Simulation summary

formula, symmetry, theory, remark, basal-plane resistivity due to electron-phonon scattering at 300 K [μΩ cm], phonon resistivity ρph parallel to c at T = 300 K [μΩ cm], electron-phonon coupling strength λ, electronic mean free path at T = 300 K [nm]
ordered Ba0.5Ca0.5ZnGe, P-3m1, PBEsol, doubtful, 70.13, 303.3, 0.338, 9.931